Computed values

formula & symmetry & case & theory & result \\
\hline
(001) ZnBaSe$_{2}$ surface & Pnma & 15.2 Å slab & DFT-r2SCAN & surface energy per unit area 0.5 J m-2 \\
Al$_{3}$ZnSc$_{2}$ & Pmm2 & neutral Vac$_{Sc}$ center (next to 10 Al, 2 Sc and 2 Zn), 36-atom cell, chemical potentials of the pure elements & DFT-r2SCAN & E$_{form}$ 3.0 eV \\
Pb4SnS3Se2 & Imm2 & Ag substituting for Pb (site 4 of 4), 1 in 12 & DFT-r2SCAN & energy of substitution 1.4 eV \\
Cd6SnO8 & Fm-3m & - & SevenNet-l3i5 (machine-learned potential) & aggregate compressional wave velocity V$_{P}$ 4.818 km/s; aggregate shear-wave velocity V$_{S}$ 2.369 km/s; Debye temperature from elastic constants 325.9 K \\
InSeO₃F & P-1 & - & DFT-PBEsol & frequency of the lowest Γ-point optical mode (negative values denote imaginary frequencies) 64.67 cm-1 \\
L12 TiCo3 & Pm-3m & As substituting for Co, 1 in 24 & PBEsol+DMFT & largest local d moment surviving at long times in the paramagnet 0.360 μ_B; max. d-shell μ$_{inst}$ 1.613 μ_B \\
Y3SeS2 & P-3m1 & La substituting for Y (next to 6 S), 1 in 12 & PET-OMat-S (machine-learned potential) & energy of substitution -0.2 eV \\
(110) Zn$_{4}$RhZr$_{5}$ surface & P4/mmm & 7.0 Å slab & DFT-r2SCAN & work function 4.1 eV \\
rocksalt indium(III) phosphide & - & Fe$_{In}$ center, Fe doping level: 12.5% & DFT (LDA) & density of states within about 0.4 eV of the Fermi energy 0.651 states/eV per atom; spin polarisation near the Fermi level -22.08 %; net spin magnetization integrated over the cell 2.72 μ_B; largest local magnetic moment (spin contribution) 2.450 μ_B \\
(110) ZnNi$_{2}$Mo surface & P4/mmm & 7.4 Å slab & DFT-r2SCAN & work function 4.5 eV \\
MoWTa$_{2}$S$_{8}$ & P3m1 & Sb$_{Ta}$ center (site 1 of 2), 1 in every 6 substituted & optB86b-vdW & density of states within about 0.4 eV of the Fermi energy 0.299 states/eV per atom \\
AlZnAgSc & F$\bar{4}$3m & Ga$_{Al}$ center, 1 in every 8 substituted & DFT-r2SCAN & lattice constant a 6.467 Å; avg. dopant–NN distance (8 neighbors) 2.820 Å; per-atom volume change ΔV/V$_{0}$ -0.044 % \\